Computed values

compound; space group; system; functional; calculated band gap [eV]
YSO; C2/m; Cm order with 54% unlike pairs; HSE06; 3.62